| Crystal | Symmetry | Case | Method | Remark | Calculated Eg [eV] | experimental value |
|---|---|---|---|---|---|---|
| Y4AgAuMg2 | P4/mmm | 1 + 1 superlattice | hybrid DFT (HSE06) | - | 0.00 | - |
| TiFe2Al | P4/mmm | - | r2SCAN-L | - | 0.00 | - |
| TiCo2Al2 | R3m | - | PBEsol+DMFT | - | 0.00 | - |
| HfNbSi2C4 | Pm | 2 + 2 superlattice | hybrid DFT (HSE06) | - | 0.00 | - |
| SrLiP | P-6m2 | - | HSE12 | - | 1.68 | - |
| ZrMoSe4 | Cm | - | HSE06+D3(BJ) | - | 0.00 | - |
| Hf3Zr3FeSe2 | P-62m | 1 + 1 superlattice | DFT (LDA) | - | 0.00 | - |
| YScTi4Co2 | P-1 | 2 + 2 superlattice | DFT-PBEsol | - | 0.00 | - |
| AlB2-type MgB2 | P6/mmm | - | DFT (r2SCAN) | - | 0.00 | band gap 0 eV (a metal, no gap) |
| YSiGe | P6/mmm | 1 + 1 superlattice | HSE12s | - | 0.00 | - |
| LaAgCdP2 | P3m1 | - | DFT-PBEsol | - | 0.61 | - |
| Ag2ZnCdInGa | Pm | 2 + 2 superlattice | HSEsol | - | 0.00 | - |
| hexagonal Gd2O3 | P-3m1 | - | DSH | doubtful: the k-points may have missed a band edge, or a crossing of bands | 6.53 | Gd2O3 (bixbyite, Ia-3): band gap 5.3 eV |
| MgCdY6Al4 | P4/mmm | 2 + 2 superlattice | DFT-PBEsol | - | 0.00 | - |
| SrInSnH | P3m1 | - | B3LYP | - | 1.30 | - |
| BaSrCuO3 | Pmmm | 1 + 1 superlattice | OFR2 | - | 0.00 | - |